First-principles data

| Formula | Space group | Functional | Remark | Energy of mixing from Sc4AsS3 and Al4AsS3 in the I4/mmm structure [meV/atom] |
|---|---|---|---|---|
| Sc2Al2AsS3 | Imm2, #44 | optB86b-vdW | doubtful: it includes the strain energy of another functional's geometry | 91.85 |